DFT results

- Si–N bond-breaking reaction between HF and Si(OH)₃-NHSiH₃ (silicon nitride in the cluster approximation) under aqueous conditions, 1 extra explicit H2O, etchant concentration 1 mol/L, stepwise via adduct: ωB97M-V/SMD//B3LYP-D4 (remark: this method missed its lab check; ωB97M-V's Si-N barriers are far below those from measured etch rates) gas-phase electronic contribution to the activation free energy at 25 °C 1.6 kJ/mol, continuum solvation term of the activation Gibbs energy ΔG‡ at 25 °C -1.9 kJ/mol, zero-point energy contribution to the Gibbs free energy of activation at 25 °C 15.9 kJ/mol, thermal enthalpy term ΔH‡_therm of the Gibbs energy of activation at 25 °C -3.1 kJ/mol, entropy correction (-TΔS) to the Gibbs activation energy at 25 °C 49.2 kJ/mol
- the aqueous cleavage of the Ga-O bond of Ga(OH)F(H2O)-OGa(OH)2(H2O) (a cluster model of Ga2O3) by HCl, 3 further explicit waters, etchant at 1 mol/L, its parts already together, a path on which the metal first binds the new group: ωB97M-V/SMD//B3LYP-D4 (remark: this method missed its lab check; the metal has fewer neighbors than in many solids, so may react far more easily than its film; the metal may hold too few waters; ωB97M-V's barriers on metals are below measured ones; forms with a further bridge, which can be much lower, were left out) gas-phase electronic contribution to the activation free energy at 25 °C 36.4 kJ/mol, continuum solvation term of the activation Gibbs energy ΔG‡ at 25 °C -6.3 kJ/mol, zero-point energy contribution to the Gibbs free energy of activation at 25 °C 5.2 kJ/mol
- splitting of Si(OSiH₃)₃-OSiH₃ (model cluster for SiO₂) at its Si–O bond by the OH⁻ anion together with the N(CH₃)₄⁺ cation in aqueous medium, 3 additional explicit water molecules, 1 M preassociated etchant, associative pathway: ωB97M-V/SMD//B3LYP-D4 (remark: this method missed its lab check) gas-phase electronic contribution to the activation free energy at 25 °C -65.3 kJ/mol, continuum solvation term of the activation Gibbs energy ΔG‡ at 25 °C 27.4 kJ/mol, zero-point energy contribution to the Gibbs free energy of activation at 25 °C 15.9 kJ/mol, thermal enthalpy term ΔH‡_therm of the Gibbs energy of activation at 25 °C -5.5 kJ/mol, entropy correction (-TΔS) to the Gibbs activation energy at 25 °C 76.8 kJ/mol
- Hf–N bond breaking by acid (H₃O⁺) hydrolysis at an oxidized hafnium nitride surface in water (cluster model: HfF₃-NH₂), 3 additional explicit water molecules, 1 M etchant, hydrolysis: ωB97M-V/SMD//B3LYP-D4 (remark: this method missed its lab check; the metal has fewer neighbors than in many solids, so may react far more easily than its film; the metal may hold too few waters; ωB97M-V's barriers on metals are below measured ones) gas-phase electronic contribution to the activation free energy at 25 °C 38.1 kJ/mol, continuum solvation term of the activation Gibbs energy ΔG‡ at 25 °C 10.3 kJ/mol, zero-point energy contribution to the Gibbs free energy of activation at 25 °C -5.2 kJ/mol, thermal enthalpy term ΔH‡_therm of the Gibbs energy of activation at 25 °C 0.2 kJ/mol, entropy correction (-TΔS) to the Gibbs activation energy at 25 °C -0.2 kJ/mol
- hydrolysis of the Zr–O bond in the ZrO₂ cluster model Zr(OH)F₂-OZr(OH)₃ by H2O in aqueous solution, 3 extra explicit H2O, pure water, hydrolysis reaction: ωB97M-V/SMD//B3LYP-D4 (remark: this method missed its lab check; the metal has fewer neighbors than in many solids, so may react far more easily than its film; the metal may hold too few waters; ωB97M-V's barriers on metals are below measured ones; forms with a further bridge, which can be much lower, were left out) gas-phase electronic contribution to the activation free energy at 25 °C 51.2 kJ/mol, continuum solvation term of the activation Gibbs energy ΔG‡ at 25 °C 0.3 kJ/mol, zero-point energy contribution to the Gibbs free energy of activation at 25 °C -0.8 kJ/mol, thermal enthalpy term ΔH‡_therm of the Gibbs energy of activation at 25 °C -2.9 kJ/mol, entropy correction (-TΔS) to the Gibbs activation energy at 25 °C 5.2 kJ/mol
- wet-etch step in which aqueous NH₂O⁻ breaks the SiH(OH)-Si bond on a Si(100)-like edge of the H-capped Si10 cage, associative attack at 1 molar etchant, with 3 more water molecules included explicitly: ωB97M-V/SMD//B3LYP-D4 (remark: this method missed its lab check) gas-phase electronic contribution to the activation free energy at 25 °C 41.2 kJ/mol, continuum solvation term of the activation Gibbs energy ΔG‡ at 25 °C 5.6 kJ/mol, zero-point energy contribution to the Gibbs free energy of activation at 25 °C -6.2 kJ/mol, thermal enthalpy term ΔH‡_therm of the Gibbs energy of activation at 25 °C -1.4 kJ/mol, entropy correction (-TΔS) to the Gibbs activation energy at 25 °C 3.4 kJ/mol